Within RPBE//rev-vdW-DF2, SiF2I2* → SiFI2* + F* on the Ni/Si-terminated NiSi(010) surface (lattice parameters b < a < c) (remark: the path may rise further; only an estimate, as no saddle converged; the reactant is unbound in this method, so this means little) is found to have an activation barrier relative to the adsorbed reactant of 0.34 eV.

Within DFT-r2SCAN, He bound to the Si vacancy in zirconium silicide ZrSi2 (space group Cmcm) (the lowest of the inequivalent Si sites, He next to 4 Zr and 6 Si) (remark: not checked against measurements) is found to have a binding energy of interstitial helium to the vacancy excluding ZPE (positive for attraction) of 1.80 eV and an interstitial He–vacancy binding energy including zero-point energy (positive = attractive) of 1.85 eV.

Within DFT-r2SCAN, a Ga atom (bonded to 5 O; 2.64 Å from the defect) at an O vacancy (charge +2; the missing O was bonded to 2 In and 1 Ga; nearest metals In at 1.9 Å, In at 2.3 Å, Ga at 2.6 Å, Ga at 3.1 Å and In at 3.2 Å) in amorphous In-Ga oxide (In:Ga = 1:1) (remark: not checked against measurements; a learned potential made the glass; without the cell's charged background, about 0.2 eV higher per unit of positive charge; with the core hole its sign may differ) is found to have an initial-state contribution to the Ga 1s binding energy shift from the average over Ga atoms in the defect-free film of 0.21 eV and a defect-induced initial-state shift in the Ga 1s binding energy of the same atom of 0.63 eV.

Within DFT-r2SCAN, a Si dangling bond (backed by two Si and one Ge) with added SH near the interface of SiO2 on Si0.5Ge0.5(001) strained to Si (0.8 Å into the Si0.5Ge0.5 from interface 2) (remark: one site in one model; the site was built around H, so may be tight; a lower structure may be missing; its depth differs with its charge; not checked against measurements) is found to have a passivation reaction energy (negative if exothermic) exchanging atoms with orthorhombic S8 and H2 molecules (Fermi level at mid-gap of Si0.5Ge0.5) of -1.03 eV and a reaction energy of passivation by H2S with 1/2 H2 released (negative if exothermic), E_F at mid-gap of Si0.5Ge0.5 of -0.75 eV.

Within DD-r2SCAN, S on C's site next to interstitial N in 4H-SiC (space group P63mc) (on the hexagonal site of C, net spin 1 μB at charge 0 and 0 μB at charge -1, in a metastable form at charge -1) (remark: one charge is never the lowest (negative U)) is found to have an acceptor ionization energy (−1/0) of 3.33 eV and a (−1/0) acceptor level below the conduction band of 0.17 eV.

Within harmonic transition-state theory on optB88-vdW//rev-vdW-DF2, MoO(NH2)Cl3* + H* → MoO(NH2)Cl2* + HCl* on the Mo/N-terminated β-Mo2N(001) surface (remark: the same calculation in rev-vdW-DF2 missed its lab check on barriers; a much lower path may exist; the path's real top is probably higher; only an estimate, as no saddle converged) is found to have a log10 of the forward reaction rate per site in s⁻¹ at unit coverages and 200 °C of -33.2, a log10 of the forward reaction rate per site in s⁻¹ at unit coverages and 300 °C of -25.1, a log10 of the forward reaction rate per site in s⁻¹ at unit coverages and 400 °C of -19.3 and a 300 °C reverse rate constant per site at unit coverages, log10(k/s⁻¹) of -16.2.

N on P's site next to interstitial H in zinc-blende InP (space group F-43m) (charge 0, C3v symmetry, local vibrational mode: the highest of 4, mainly a stretch of N-H) was studied in PBEsol at r2SCAN's lattice, where its harmonic vibrational frequency (64-site supercell, single k-point) equals 3000 1/cm.

tetragonal (P42/nmc) ZrO2 with Ca on 6.25% of the cation sites and compensating vacancies on 3.12% of the O sites (clamped to the polar phase's (001) plane at +2% biaxial strain, in its own lowest orientation, one quasi-random Zr30Ca2O62 cell) was studied in HSE06 on r2SCAN+rVV10 geometries (remark: not checked against measurements; the polar phase is strongly distorted; the tetragonal cell is distorted, and is tetragonal only on average), where its offset of the highest occupied level from that of the polar Pca2_1 film, aligned at the anions equals -0.05 eV and its CBO with respect to the polar Pca21 film, aligned at the anions equals 0.04 eV.

Within vdW-DF2, O2/(2×2)-O/Pt(111) with a quarter monolayer of fcc-site O (coverage 0.94 per nm², intact) is found to have a min. d(O–Pt), adsorbate O to surface Pt of 2.16 Å.

Within r2SCAN-D4/SMD//B3LYP-D4 with no outer waters, the aqueous conversion of [Ce(H3SiO4)2(OH)(H2O)4] (distorted capped trigonal prismatic, doublet, ligand bound by 2 O, protonated at O ×6) to [Ce(H2SiO4)(H3SiO4)(H2O)6] (dodecahedral, doublet, ligand bound by 2 O, protonated at O ×5) (balanced by liquid water; ligand, in any protonation state: silicate) (remark: not checked against measurements; Ce's f orbital was held fixed, which can move it by several kJ/mol) is found to have a standard Gibbs free energy change at 25 °C of 9.0 kJ mol⁻¹.

Within ωB97X-D3(BJ), the gas-phase protolysis RuClF4 + HCl → RuCl2F3 + HF is found to have a Δ_rS(298 K, 1 bar) of 9.7 J/(mol K) and a zero-point energy correction to the reaction enthalpy of 3.8 kJ mol⁻¹.

Within r2SCAN on HSE06 geometries, the N-vacancy pair (N_O–V_In) in bixbyite In2O3 (space group Ia-3) (charge 0, spin 1, on the In site with 6 O at a mean 2.19 Å, about C1 symmetry, nucleus: In with 5 O at 2.12 to 2.16 Å, 3.42 Å from the atom with the most spin) is found to have a C_Q(¹¹⁵In) of 238 MHz and a spin-up minus spin-down electron count in the atom's Voronoi cell of 0.011 electrons.

A Zn atom (neighbours O at 1.93, 1.93 and 2.08 Å; nearest metal Zn at 2.64 Å; 1.68 Å from the defect) with the most spin in its sphere at an O vacancy with one H 2.3 Å away (charge 0; as H on metal; the missing O was bonded to 1 In and 3 Zn; the metals nearest to the vacant site are Zn at 1.7 Å, Zn at 1.8 Å, Zn at 1.8 Å, In at 2.3 Å and Ga at 3.6 Å) in amorphous In-Ga-Zn oxide (In:Ga:Zn = 1:1:4) was studied in DFT-r2SCAN (remark: a learned potential made the glass; it may ionize in a larger cell; this form is never the stable one in HSE06), where its s contribution to the local spin moment in the PAW sphere equals 0.046 electrons, its α minus β p-electron population in the atom's PAW sphere equals 0.060 electrons and its d-orbital spin population in the atom's PAW sphere equals 0.014 electrons.

The In-Ta pair (In_Hf–Ta_Hf) in monoclinic HfO2 (space group P21/c) (charge +1, spin 1/2, about C1 symmetry, nucleus: O with 1 Ta at 2.03 Å, 1 Hf at 2.04 Å and 1 In at 2.11 Å, 2.81 Å from the atom with the most spin) was studied in PBEsol on HSE06 geometries, where its isotropic part of the ¹⁷O hyperfine tensor equals -2.69 MHz, its uniaxial hyperfine constant b of the oxygen-17 nucleus (A∥ = a + 2b) equals -5.41 MHz, its eQV_zz/h at the ¹⁷O nucleus equals 1.08 MHz and its spin-up minus spin-down electron count in the atom's Voronoi cell equals 0.033 electrons.

Within transition-state theory on HSE06//r2SCAN+rVV10 with r2SCAN+rVV10's prefactor, a single Mg adatom on monolayer MoSe2 (remark: the same calculation in r2SCAN+rVV10 missed its lab check on barriers; only a scale, as the barrier is under 3 kT) is found to have a jump rate per path along the easiest diffusion direction at 25 °C of 9e+11 s⁻¹, a jump rate per path along the easiest diffusion direction at 100 °C of 1.2e+12 s⁻¹, a jump rate per path along the easiest diffusion direction at 250 °C of 1.7e+12 s⁻¹ and a jump rate per path along the easiest diffusion direction at 400 °C of 2.1e+12 s⁻¹.

One impact of a neutral 50 eV Ar atom on bare TiN(100) slab (incident at 30° from the normal, on a line that passes 0.06 Å from N at the top and 1.98 Å from Ti 0.2 Å below the top, slab at 0 K, at the moment of the greatest force on the projectile) was studied in r2SCAN molecular dynamics (remark: one trajectory, not a mean), where its net force on the projectile equals 30.7 eV/Å, its separation between the projectile and its nearest N neighbour equals 1.30 Å, its height of the topmost host atom minus that of the projectile equals -0.81 Å and its E_kin,proj equals 24.45 eV.

Within RPBE on r2SCAN geometries, vacancy-mediated migration of Be in vanadium nitride VN (space group P-6m2) (on N's site, paired with a vacancy of N) (remark: not checked against measurements; a structure wasn't relaxed in its final electronic state; activation energies built on it missed their lab check) is found to have a migration barrier within the (001) plane of 2.92 eV, an upper-bound activation energy for migration in three dimensions of 3.58 eV and a maximum saddle-point energy of the dopant-moving jumps, with the lowest dopant–vacancy pair as zero of 1.98 eV.

An ordered monolayer of the sulfonic acid C10H5F17O3S (R-SO3H → RSO3* + ½ H2, R = 1H,1H,2H,2H-perfluorodecyl) on clean cobalt (0001) surface (3.17 molecules per nm², 1 per cell) was studied in BEEF-vdW on rev-vdW-DF2 geometries (remark: this kind of calculation missed its lab check; such changes were mostly too negative), where its Φ_coated − Φ_uncoated equals -0.35 eV.

the reaction Mo((CH3)3CN)2(N(CH3)2)* → Mo((CH3)3CN)(N(CH3)2)* + (CH3)3CN* on Si-terminated Mo5Si3(110) was studied in harmonic transition-state theory on rev-vdW-DF2 (remark: this method missed its lab check on barriers; a ligand is bound by another atom than usual), where its 300 °C reverse rate constant per site at unit coverages, log10(k/s⁻¹) equals -2.0.

Within HSE06 ΔSCF on r2SCAN geometries, a Ga atom (neighbours O at 1.87, 1.88, 1.92, 1.97 and 2.06 Å; nearest metal Ga at 2.87 Å; 2.35 Å from the defect) at interstitial H (charge +1; as a hydroxyl; nearest metals Ga at 2.3 Å, Ga at 2.4 Å, In at 2.8 Å, Ga at 3.0 Å and Ga at 3.0 Å) in amorphous indium-gallium oxide (1:2 In:Ga) (remark: not checked against measurements; a learned potential made the glass; without the cell's charged background, about 0.2 eV higher per unit of positive charge) is found to have a Ga 2p XPS binding energy shift vs. the mean over Ga atoms in the defect-free film of 0.32 eV.

Within RPBE//rev-vdW-DF2, the dissociation of adsorbed H2O2 into adsorbed OOH and H on O-precovered Rh(111) (11.9 O atoms per nm²) (1.01 nm² cell) (remark: the layer rearranges into a higher form than its reference, and a lower one may exist; an adsorbed state may be short-lived) is found to have a reverse activation energy relative to the separately adsorbed products of 0.11 eV.

Within RPBE, transport of a substitutional Ru atom with an accompanying vacancy on the Al sublattice along the Σ3 (112)[1-10] symmetric tilt grain boundary of CsCl-prototype RhAl (remark: not checked against measurements; the defect's lowest form includes an antisite, and might come apart; not relaxed in its magnetic state) is found to have a segregation energy relative to the same defect in bulk RhAl (negative = favourable) of -1.00 eV.

Within HISS, an O vacancy with added F near the interface of SiO2 on the polar faces of 4H-SiC (model 3) (0.8 Å into the amorphous SiO2 from interface 1, the Si face, (0001), of 4H-SiC against SiO2) (remark: one site in one model; the passivant doesn't stay bonded at the defect; not checked against measurements) is found to have a passivation energy (negative if exothermic) relative to molecular F2, for E_F at the 4H-SiC mid-gap of -3.93 eV and a passivation reaction energy (negative if exothermic) from HF, releasing 1/2 H2, Fermi level at mid-gap of 4H-SiC of -0.89 eV.

Within r2SCAN on r2SCAN+rVV10 geometries, a C atom (in C8H19N2OW; bonded to N and 3 C; one of 2 alike) of the adsorbed product of the step O-W(NtBu)2(NMe2)* + H2O → O-W(NtBu)2(OH)* + HNMe2 (earlier: W(NtBu)2(NMe2)2 binds at O-H and loses NMe2 as HNMe2) on amorphous InGaZnO4 with 6.9 OH per nm² (coverage 0.86 per nm²) (remark: one small patch, and a learned potential made the glass; the surface is metastable, as it has a lower form; the product may have lower forms) is found to have an initial-state Bader charge of C (no core hole) of 0.41 e, a Bader charge on core-ionised C, counting the hole's positive charge of -0.68 e, an increase in the adsorbate's Bader electron population with the core hole (an overestimate of the charge transfer) of 0.19 and a max–min spread in initial-state C 1s chemical shifts among like atoms of 0.28 eV.

the transition state of the gas-phase ligand exchange SiH2I2 + Al(N(CH3)2)3 → SiH2IN(CH3)2 + Al(N(CH3)2)2I (singlet path) was studied in ωB97X-D3(BJ), where its breaking silicon–iodine bond distance equals 2.44 Å, its Mayer bond index of the breaking Si···I bond equals 1.05, its breaking aluminum–nitrogen bond distance equals 1.82 Å, its Mayer bond index of the breaking Al···N bond equals 0.97, its distance between the Si and N atoms of the bond being made equals 3.01 Å and its Mayer bond order between the bond-forming Si and N atoms equals 0.07.

Within PBEsol ΔSCF on r2SCAN+rVV10 geometries, a surface Ti atom (bonded to 4 O, and to 2 F of the adsorbate; 1.2 Å below the adsorbate-free surface's top heavy atom; Ti-O 1.78 to 2.08 Å, Ti-adsorbate F 1.98 to 2.06 Å) beside reacted MoF6 (split into F4MoO (with O from the slab, on O and Ti) and 2 × F (on Ti)) on clean rutile-TiO2(110) slab (coverage 0.87 per nm²) (remark: its lab check passed, but had no case like this; other products may be lower; less sure for a transition metal in a compound) is found to have a Ti 2p3/2 relative binding energy (substrate line set to zero) of -0.04 eV.

A Si atom (bonded to H and 3 C) of intact adsorbed SiHMe3 on clean β-Si3N4(0001) slab (coverage 0.67 per nm²) was studied in HSE06 ΔSCF on r2SCAN+rVV10 geometries (remark: its lab check passed, but had no case like this; the surface is metastable, as it has a lower form; at best metastable, as a reacted form is lower), where its Si 2p3/2 core ionization energy (relative to the vacuum level of the surface with no adsorbate, calibrated using one experimental peak) equals 106.95 eV and its Si 2p3/2 relative binding energy (substrate line set to zero) equals 0.14 eV.

Within DD-PBE0 on HSE06 geometries, the Ti-Zr pair (Ti_Al–Zr_Al) in wurtzite AlN (space group P63mc) (charge 0, spin 1, about Cs symmetry, nucleus: Zr with 5 N at 2.03 to 2.70 Å, part of the defect, 2.81 Å from the atom with the most spin) (remark: hardly checked against measurements for such a metal; the ground state is unsure; the orbital term is left out, and may be large; the isotropic part lacks core polarization) is found to have a ⁹¹Zr dipolar hyperfine term T (A∥ = a_iso + 2T) of -4.87 MHz.

Within HSE06 on r2SCAN geometries, an O atom (of a hydroxyl; neighbours Zn at 2.04 Å (which has 5 O), Zn at 2.15 Å (3 O), In at 2.51 Å (6 O); H at 0.993 Å; 0.99 Å from the defect) at interstitial H (charge -1; as a hydroxyl; nearest metals Zn at 2.2 Å, Zn at 2.4 Å, Zn at 2.5 Å, In at 3.0 Å and In at 3.1 Å) in amorphous mixed oxide of indium, gallium and zinc in the atomic proportions 3:2:1 (remark: such values missed their lab check; a learned potential made the glass; the structure isn't a minimum in HSE06; it may ionize in a larger cell; metals trap two of the electrons, and in HSE06 such forms are almost never as stable as charge +1) is found to have a nuclear quadrupole coupling constant C_Q of ¹⁷O of -4.52 MHz and a η (EFG) of 0.51.

Within r2SCAN+rVV10, the band of the O-H stretch of hydrogen-bonded OH bonded to two Al and Hf (the higher in wavenumber of 2 such; one mode per cell) at the reacting site after the step O-H* + Hf(OMe)4 → O-Hf(OMe)3* + MeOH on hydroxylated α-Al2O3(0001) (15.3 bridging OH/nm²) (1.4 nm² cell) (remark: such values missed their lab check in r2SCAN+rVV10; the product may have lower forms) is found to have a harmonic frequency ω of 3710 1/cm and a harmonic wavenumber after deuteration (H → D) of 2697 1/cm.

Within TASK on r2SCAN geometries, aluminum-doped diamond (Fd-3m, 3.12% of C sites substituted, 5.5×10²¹ cm⁻³) (periodic array of neutral dopants, at the undoped r2SCAN lattice, no spin-orbit coupling) (remark: not checked against measurements; one dopant per cell can't show mixed charge states) is found to have a number of valence-band holes per acceptor of 1.

Within rev-vdW-DF2, a bilayer of GaSe-type Ga2SSe (Se-Ga-Ga-S from the bottom) on GaS in AbbA BaaB stacking (sites lettered from the bottom, anions in capitals, strained to a common lattice) (remark: not checked against measurements) is found to have an out-of-plane potential difference (top minus bottom, in vacuum) of -236.5 mV, an interlayer shear frequency ω_S in the rigid-layer model of 14.0 1/cm and a layer-breathing mode (LBM) frequency for rigid layers of 28.8 1/cm.